DFT results

Q: What does rev-vdW-DF2 give for α-Zn3P2 in P42/nmc, No. 137?
A: The energy of a Ia-3 polymorph relative to this structure is 0.024 eV per atom.